Nb3V2CN4 (Amm2), +3% biaxial strain in the (010) plane
functional: r²SCAN
lattice parameter a: 2.875 Å
cell length b: 2.855 Å
c: 25.69 Å
mass per unit volume: 7.066 g/cm³
average nearest-neighbor distance: 2.195 Å
minimum distance from Nb to its nearest neighbors: 2.206 Å

gallium aluminum nitride Ga₃AlN₄ (P3m1), +1% uniaxial strain along [0001]
functional: GGA-PBE
lattice parameter a: 3.190 Å
c: 10.49 Å
mass per unit volume: 5.248 g/cm³
average nearest-neighbor distance: 1.946 Å
minimum distance from N to its nearest neighbors: 1.916 Å
first-shell N bond distance (max.): 1.995 Å

Mo₂S₃Se (Pmm2), +1.2% biaxial strain in the (010) plane
functional: PBE+D3(BJ)
lattice parameter a: 3.218 Å
cell length b: 12.22 Å
c: 5.569 Å
mass per unit volume: 5.567 g/cm³
average nearest-neighbor distance: 2.427 Å
minimum distance from Mo to its nearest neighbors: 2.397 Å

AgVOF₄ (P2₁/c)
functional: PBE+U
lattice parameter a: 5.823 Å
cell length b: 5.324 Å
c: 14.24 Å
angle β between the conventional lattice vectors a and c: 100.5 °

Ho-Ni-Pb compound Ho₅NiPb₃ (P6₃/mcm)
functional: GGA-PBE
lattice parameter a: 9.135 Å
c: 6.651 Å

CoPd3Ge2Si2 (Pm), at 6 GPa
functional: r²SCAN
lattice parameter a: 5.569 Å
cell length b: 3.337 Å
c: 6.064 Å
mass per unit volume: 8.541 g/cm³
average nearest-neighbor distance: 2.376 Å
minimum distance from Si to its nearest neighbors: 2.296 Å

BiSbSeTe2 (Cm)
functional: PBE+D3(BJ)
lattice parameter a: 19.80 Å
cell length b: 4.241 Å
c: 7.337 Å
mass per unit volume: 7.229 g/cm³
average nearest-neighbor distance: 2.967 Å
angle β between the conventional lattice vectors a and c: 97.36 °

zirconium platinum sulfide ZrPtS₄ (P2/m)
functional: rev-vdW-DF2
lattice parameter a: 5.745 Å
cell length b: 3.623 Å
c: 5.868 Å
mass per unit volume: 5.643 g/cm³
average nearest-neighbor distance: 2.460 Å
angle β between the conventional lattice vectors a and c: 92.64 °

titanium vanadium oxide TiVO₄ (Pc)
functional: GGA-PBE
lattice parameter a: 5.493 Å
cell length b: 4.609 Å
c: 5.456 Å
mass per unit volume: 4.319 g/cm³
average nearest-neighbor distance: 1.848 Å
angle β between the conventional lattice vectors a and c: 115.0 °

sodium beryllium nickel fluoride NaBe₃NiF₉ (P6̄c2)
functional: PBE+U
lattice parameter a: 6.426 Å
c: 9.676 Å

copper cobalt aluminum oxide CuCo₂AlO₄ (C2/m), at 6 GPa
functional: GGA-PBE
lattice parameter a: 11.62 Å
cell length b: 2.842 Å
c: 4.900 Å
mass per unit volume: 5.645 g/cm³
average nearest-neighbor distance: 1.887 Å
(V − V0)/V0: -3.242 %

Co-Cu compound Co₃Cu₂ (Immm), -0.8% uniaxial strain along [100]
functional: LDA
lattice parameter a: 2.415 Å
cell length b: 3.532 Å
c: 12.11 Å
mass per unit volume: 9.765 g/cm³
average nearest-neighbor distance: 2.408 Å
minimum distance from Cu to its nearest neighbors: 2.406 Å